With DFT-r2SCAN, we obtain for a substitutional Sr dopant in hcp Ti (5.56% Sr-doped) an a-axis length of 2.984 Å, a unit cell dimension c of 4.722 Å, an average bond length at the dopant site (12 nearest neighbors) of 3.069 Å and a ΔV_atom/V_atom of 5.169 %.

With DFT-HSE06, we obtain for HfFe₂B₂ [I4/mmm, No. 139] a largest atomic spin magnetic moment of 2.593 μB.

With SevenNet-l3i5 (machine-learned potential), we obtain for ScNiGa₂(001) surface [Cmcm, No. 63] (film 6.4 angstroms in thickness) a surface energy per unit area of 1.2 J/m^2.

With DD-r²SCANH, we obtain for CaIn₂SnO₆ [R3, No. 146] a computed largest gap near EF of 4.242 eV and a computed ε(lowest unoccupied) − ε(highest occupied) of 4.242 eV.

With DFT-r2SCAN, we obtain for a neutral N vacancy (site 2 of 5) in TaMo₄N₅ [Amm2, No. 38] (supercell of 50 atoms) a DOS near EF (about ±0.4 eV) of 0.459 states/eV per atom.

In the lab, PtMn (P4/mmm) shows an ordered moment of 4.3 μB (for Mn, neutron diffraction). With DFT-r2SCAN, we obtain for L10 PtMn a DOS near EF (about ±0.4 eV) of 0.383 states/eV per atom and a largest atomic spin magnetic moment of 3.792 μB.

With PET-OMat-S (machine-learned potential), we obtain for the (10-10) surface of Co5Ni [P-62m] (7.4 Å film) a surface energy per unit area of 2.6 J/m^2.

Calculations on WNi6Ga [P4/mmm] with DFT-r2SCAN yield an a-axis length of 3.570 Å and a unit cell dimension c of 7.115 Å.

Calculations on Pd substituting for Au in ZrAuGe₂ [P4/mmm, No. 123] (on 1 of 8 sublattice sites) with DFT-r2SCAN yield a DOS near EF (about ±0.4 eV) of 0.417 states/eV per atom.

With DFT-r2SCAN, we obtain for Ca substituting for Mg in Ba2MgAg7 [P-4m2] (1 in 4) an a-axis length of 4.598 Å, a unit cell dimension c of 12.04 Å, an average bond length at the dopant site (8 nearest neighbors) of 3.126 Å and a ΔV_atom/V_atom of 1.159 %.

With DFT-PBEsol, we obtain for the (11-20) surface of MgCdTe2 [R3m] (6.9 Å film) a computed E_gap of 1.9 eV.

With rMS-RPBEl, we obtain for a neutral C interstitial in LaScNi2Sn2 [C2/m] (24-atom cell) a DOS near EF (about ±0.4 eV) of 0.556 states/eV per atom.

With r²SCAN+SOC, we obtain for Rb₂PdF₃Cl [Amm2, No. 38] a computed E_gap of 2.0 eV.

With DFT-r2SCAN, we obtain for MnPd₄(001) surface [I4/m, No. 87] (film 7.8 angstroms in thickness) (remark: not the ground state) a magnetic moment per atom of 1.1 μB/atom.

Calculations on a neutral Mg vacancy (site 1 of 2) in Mg₂Zn₂Se₃Te [Cm, No. 8] (supercell of 32 atoms) with MVS (remark: doubtful: the moment doesn't fit the electron count, so bands are partly filled on this k-mesh) yield a total spin moment per cell of 1.641 μB and a largest atomic spin magnetic moment of 0.449 μB.

With DFT-HSE06, we obtain for Pd₂Te₃(112̄0) surface [R3̄m, No. 166] (film 4.0 angstroms in thickness) a DOS near EF (about ±0.2 eV) of 0.222 states/eV per atom.